Calculated properties

an isolated pair of neutral K and Ga atoms, lowest electronic state found, relative to the separate atoms by scalar-relativistic Hartree-Fock (remark: not checked against measurements) → interaction energy (1.1 Å apart) 68.19 eV, interaction energy (1.2 Å apart) 47.00 eV, interaction energy (1.3 Å apart) 32.67 eV, interaction energy (1.4 Å apart) 23.01 eV, interaction energy (1.5 Å apart) 16.48 eV, interaction energy (1.6 Å apart) 12.00 eV